Computed values

bare (0001)-oriented β-Si3N4 surface, surface Si atom (bonded to 3 N, and to Mo of the adsorbate; 0.1 Å below the adsorbate-free surface's top heavy atom) beside intact adsorbed Mo(CO)6, at a coverage of 0.67/nm² / PBEsol ΔSCF on r2SCAN+rVV10 geometries (remark: its lab check passed, but had no case like this; the surface is metastable, as it has a lower form; at best metastable, as a reacted form is lower) / core-level Si 2p3/2 binding energy (from the vacuum level of the adsorbate-free surface, calibrated to one measured line): 107.09 eV / core-level Si 2p3/2 binding-energy shift (relative to the substrate's own line): 0.36 eV
HfO2 (amorphous, 6.7 surface OH per nm²), surface Hf atom (bonded to 6 O, and to C of the adsorbate; 3.1 Å below the adsorbate-free surface's top heavy atom; one of 2 alike) beside intact adsorbed CH2, at a coverage of 0.84/nm² / r2SCAN on r2SCAN+rVV10 geometries (remark: one small patch, and a learned potential made the glass; at best metastable, as a reacted form is lower; a bond of the surface opens) / Bader charge of Hf (ground state): 2.62 e / Bader charge of Hf (with the core hole, counting its charge): 2.73 e / range of the initial-state Hf 4f7/2 shifts over the like atoms (highest less lowest): 0.05 eV
gaseous GaMe3(py)⁺, doublet, cation of: trimethyl(pyridine)gallium / ωB97X-D3(BJ) / Hirshfeld charge on the Ga atom: 0.52 e / least positive Hirshfeld charge on one methyl ligand: -0.08 e / most positive Hirshfeld charge on one methyl ligand: 0.21 e / Hirshfeld charge on the pyridine ligand: 0.44 e / Hirshfeld spin population on the Ga atom: 0.12 / lowest Hirshfeld spin population on one methyl ligand: 0.04
polar o-ZrO2 co-doped on the cation sublattice with Sr (6.25%) and W (6.25%), zero external stress, one Zr28Sr2W2O64 SQS supercell, one domain, index 1 for the long axis and 3 for the polar axis, pointing along P relative to fluorite / DFT (PBEsol) (remark: not checked against measurements) / elastic constant C44: 73 GPa / elastic constant C55: 70 GPa / elastic constant C66: 104 GPa
clean (0001) surface of cobalt, C atom (bonded to H and 2 N; C-N 1.33 to 1.35 Å) of intact adsorbed 1,2,4-triazole, at a coverage of 1.19/nm² / r2SCAN ΔSCF on r2SCAN+rVV10 geometries (remark: not checked against measurements) / core-level C 1s binding-energy shift (relative to C bonded to H and 2 N in gaseous triazole, 1.32 and 1.36 Å from its heavy neighbours, after adding the adsorbate-free surface's work function): -1.26 eV / initial-state part of the C 1s shift (relative to C bonded to H and 2 N in gaseous triazole, 1.32 and 1.36 Å from its heavy neighbours, after adding the adsorbate-free surface's work function): 1.64 eV / final-state (screening) part of the C 1s shift (relative to C bonded to H and 2 N in gaseous triazole, 1.32 and 1.36 Å from its heavy neighbours, after adding the adsorbate-free surface's work function): -2.90 eV
substitutional Sn (Ni site) at the (011) twin boundary of NiSi in the MnP structure, GB solute coverage = 1.51 atoms nm⁻² / PBEsol + Landauer transport (remark: the same calculation in r2SCAN missed its lab check on pure metals' clean boundaries; may not be converged) / specific resistance added to the clean boundary's: 0.030 fΩ m² / specific resistance: 1.81 fΩ m² / mean electron reflection probability: 50.8 % / Landauer conductance per area: 0.2802 ×10¹⁵ S/m²
interstitial H near the interface of pseudomorphic Si on Si0.75Ge0.25(001), 6.8 Å on the Si side of interface 1, coordinated by 2 Si at charge +1 and by 1 Si at charge -1 / r2SCAN meta-GGA (remark: one site in one model; a metastable level in HSE06; its depth differs with its charge; the same calculation in HSE06 missed its lab check) / transition level above valence band of Si0.75Ge0.25 (+1/0): 0.40 eV
TaC (space group Fm-3m), indium diffusion via vacancies, at a C lattice site with a paired C vacancy, rich limits bounded by the pure elements or by spontaneously forming vacancies, no competing compounds included / RPBE on r2SCAN geometries (remark: the same calculation in r2SCAN missed its lab check; diffusion in real samples may be far faster) / activation energy of diffusion with equilibrium vacancies (Ta-rich): 2.69 eV / activation energy of diffusion with equilibrium vacancies (C-rich): 3.11 eV
single Rh interstitial in amorphous SiOₓ, x = 1.5, EF at midgap / HSE06 on r2SCAN geometries (remark: not checked against measurements; the glass is a bond-switching model; no lower charge was tried) / most stable charge state: 0.00 e
Ni2Si (space group Pnma), Mg_Si / r2SCAN meta-GGA (remark: not checked against measurements) / solution energy (against bulk Mg and bulk Si): 1.15 eV
gas-phase ligand-exchange reaction Co(acac)2 + BCl3 → Co(acac)Cl + BCl2OC(CH3)(CHC(CH3)(O)), acac: acetylacetonate / ωB97X-D3(BJ) / Co-O distance (reacting bond in the first reactant): 1.95 Å / Co-O Mayer bond order (reacting bond in the first reactant): 0.97 / Hirshfeld charge on the Co in the first reactant: 0.43 e / B-Cl distance (reacting bond in the second reactant): 1.74 Å / B-Cl Mayer bond order (reacting bond in the second reactant): 1.33 / Hirshfeld charge on the B in the second reactant: 0.16 e
4H-SiC(0001):H (1 H per top Si), etch step (*C)3Si(OH) + H2O(g) → (*C)2Si(OH)2 + *CH (H2O breaking the Si-C back bond), 0.98 nm² surface cell / rev-vdW-DF2//r2SCAN+rVV10 (remark: not checked against measurements; on the hexagonally stacked one of this polytype's two terraces) / adsorption energy before reaction (negative if bound): -0.36 eV / reaction energy (from the separated reactants to the product): 1.42 eV